First-principles data

dissociation of adsorbed SiCl4 into SiCl3* and Cl* on Si-terminated WSi2(112) (tetragonal phase) bearing 4.8 CH3 per nm², 1.24 nm² cell by r²SCAN+rVV10//rev-vdW-DF2 (remark: the same calculation in rev-vdW-DF2 missed its lab check on clean surfaces' barriers; only an estimate, as no saddle converged; the clean surface's value is doubtful; it binds differently on the clean surface) → energy of the transition state less that on the clean surface, both relative to the gas 1.50 eV
reaction AlH3(N(CH3)3)* → AlH3* + N(CH3)3* on Ir(111) precovered with 2.5 Me-amd per nm², 1.61 nm² cell, Me-amd: N,N'-dimethylacetamidinate by optB88-vdW//rev-vdW-DF2 (remark: the same calculation in rev-vdW-DF2 missed its lab check on clean surfaces' barriers; the barrier may be too high, as the path starts above the reactants' lowest state; the clean surface's cell may differ in width; the clean surface's value is doubtful) → energy of the transition state less that on the clean surface, both relative to the gas 0.68 eV
reaction MoCp(CO)2(NO)* + H* → Mo(CO)2(NO)* + CpH* on Mo(321) precovered with 10.8 H per nm², 1.67 nm² cell by RPBE//rev-vdW-DF2 (remark: the layer rearranges into a higher form than its reference, and a lower one may exist; only an estimate, as no saddle converged; the clean surface's cell may differ in width; the clean surface's value is doubtful; further bonds break past the saddle) → energy of the transition state less that on the clean surface, both relative to the gas 3.33 eV
the reaction Ru(dmbd)(CO)3* → Ru(CO)3* + dmbd* on Ru(0001) precovered with 7.5 CO per nm², 1.59 nm² cell, dmbd: 2,3-dimethylbutadiene by r²SCAN+rVV10//rev-vdW-DF2 (remark: the same calculation in rev-vdW-DF2 missed its lab check on clean surfaces' barriers; the clean surface's value is doubtful; DFT didn't follow the whole path; an earlier saddle may be higher) → energy of the transition state less that on the clean surface, both relative to the gas 1.22 eV
reaction Al(CH3)2Cl* → Al(CH3)Cl* + CH3* on Al/Ir-terminated IrAl(110) precovered with 7.8 CH3 per nm², 1.02 nm² cell by r²SCAN+rVV10//rev-vdW-DF2 (remark: the same calculation in rev-vdW-DF2 missed its lab check on clean surfaces' barriers; the barrier may be too high, as the path starts above the reactants' lowest state; a structure isn't fully relaxed; it binds differently on the clean surface; the clean surface's value is doubtful) → energy of the transition state less that on the clean surface, both relative to the gas 3.35 eV
the reaction Co(CH2CHCH2)(CO)3* → Co(CH2CHCH)(CO)3* + H* on Co/Si-terminated CoSi(100) precovered with 5.1 I per nm², 1.56 nm² cell by RPBE//rev-vdW-DF2 (remark: it binds differently on the clean surface) → energy of the transition state less that on the clean surface, both relative to the gas 3.97 eV
the reaction Rh(MeCp)(chd)* → Rh(cyclo[C(CH2)CHCHCHCH])(chd)* + H* on Rh(211) precovered with 7.9 O per nm², 1.78 nm² cell, chd: 1,3-cyclohexadiene by r²SCAN+rVV10//rev-vdW-DF2 (remark: the same calculation in rev-vdW-DF2 missed its lab check on clean surfaces' barriers; the layer rearranges into a higher form than its reference, and a lower one may exist; the slab's lower magnetic state isn't used; it binds differently on the clean surface) → energy of the transition state less that on the clean surface, both relative to the gas 2.09 eV
dissociation of adsorbed HCl into adsorbed Cl and H on Si-terminated NbSi2(10-12) precovered with 9.1 Cl per nm², 1.53 nm² cell by rev-vdW-DF2 (remark: this method missed its lab check on clean surfaces' barriers; the layer has a lower arrangement that the search missed; the surface itself rearranges; counts from the reactant's rearranged layer; the search may have missed a lower arrangement of the layer; may include a further rebuilding of the surface; the clean surface was searched harder than the layer; the clean surface's value is doubtful) → energy of the transition state less that on the clean surface, both relative to the gas 0.88 eV
reaction Co(EtCp)2* → Co(cyclo[C(CHCH3)CHCHCHCH])(EtCp)* + H* on Si-terminated CoSi2(111) precovered with 6.1 Co per nm², 1.49 nm² cell by RPBE//rev-vdW-DF2 (remark: it binds differently on the clean surface) → energy of the transition state less that on the clean surface, both relative to the gas -0.64 eV
AlI3* → AlI2* + I* on Al/Sc-terminated Al3Sc(111) with 2.5 Me-amd per nm², 2.03 nm² cell, Me-amd: N,N'-dimethylacetamidinate by r²SCAN+rVV10//rev-vdW-DF2 (remark: the same calculation in rev-vdW-DF2 missed its lab check on clean surfaces' barriers; the clean surface's cell may differ in width) → energy of the transition state less that on the clean surface, both relative to the gas 0.35 eV
SiH3N(CH3)2(ads) → SiH2N(CH3)2(ads) + H(ads) on tetragonal MoSi2(112) (Si termination, Si precoverage 16.9 nm⁻²), 1.24 nm² cell by rev-vdW-DF2 (remark: this method missed its lab check on clean surfaces' barriers; the layer has a lower arrangement that the search missed; the surface itself rearranges; the layer rearranges into a lower form than its reference; it binds differently on the clean surface) → energy of the transition state less that on the clean surface, both relative to the gas 0.68 eV
the reaction NiCl2* → NiCl* + Cl* on Si-terminated NiSi2(111) precovered with 6.1 I per nm², 1.15 nm² cell by r²SCAN+rVV10//rev-vdW-DF2 (remark: the same calculation in rev-vdW-DF2 missed its lab check on clean surfaces' barriers; further bonds break past the saddle) → energy of the transition state less that on the clean surface, both relative to the gas 0.16 eV
reaction SiH3N(CH3)2* → SiH2N(CH3)2* + H* on Si-terminated PtSi(011) (axes b < a < c) precovered with 17.7 Pt per nm², 1.58 nm² cell by optB88-vdW//rev-vdW-DF2 (remark: the same calculation in rev-vdW-DF2 missed its lab check on clean surfaces' barriers; the saddle has no imaginary mode on a rigid slab; it binds differently on the clean surface) → energy of the transition state less that on the clean surface, both relative to the gas -0.31 eV
reaction AlH3(N(CH3)3)* → AlH3* + N(CH3)3* on Al-terminated θ-CuAl2(001) precovered with 1.1 hfac per nm², 1.83 nm² cell, hfac: hexafluoroacetylacetonate by optB88-vdW//rev-vdW-DF2 (remark: the same calculation in rev-vdW-DF2 missed its lab check on clean surfaces' barriers; the saddle has no imaginary mode on a rigid slab; the clean surface's cell may differ in width) → energy of the transition state less that on the clean surface, both relative to the gas 0.00 eV
reaction AlH3(N(CH3)3)* → AlH3* + N(CH3)3* on Al/Co-terminated CoAl(110) precovered with 3.3 CH2CHCH2 per nm², 0.91 nm² cell by r²SCAN+rVV10//rev-vdW-DF2 (remark: the same calculation in rev-vdW-DF2 missed its lab check on clean surfaces' barriers; the clean surface was searched harder than the layer; only an estimate, as no saddle converged; the slab's lower magnetic state isn't used) → energy of the transition state less that on the clean surface, both relative to the gas 0.28 eV
reaction IrF6* → IrF5* + F* on Si-terminated IrSi(011) (axes b < a < c) precovered with 7.6 CH3 per nm², 1.57 nm² cell by rev-vdW-DF2 (remark: this method missed its lab check on clean surfaces' barriers; the layer rearranges into a higher form than its reference, and a lower one may exist; the clean surface's value is doubtful) → energy of the transition state less that on the clean surface, both relative to the gas 1.46 eV